| crystal | symmetry | system | functional | E_f [eV atom⁻¹] | experimental value |
|---|---|---|---|---|---|
| B4WY | No. 55 | no spin | r²SCAN+rVV10 | -0.6 | - |
| ZnIn4P4S | R3m | - | r²SCAN+rVV10 | -0.4 | - |
| HP-clinoenstatite magnesium metasilicate | - | - | r²SCAN | -3.1 | MgSiO3 (enstatite, Pbca): formation enthalpy -1545 kJ/mol (298 K) |
| PrCuAs2 | P4/nmm | - | r²SCAN+rVV10 | -1.0 | - |
| Zr7WN8 | Fm-3m | - | r²SCAN+rVV10 | -1.8 | - |
| GdSn2Zn | No. 129 | - | r²SCAN | -0.5 | - |
| CdMn4O24Sb4Sr7 | No. 1 | - | HSE | -2.2 | - |
| Al4CoFe3 | No. 123 | - | r²SCAN | -0.3 | - |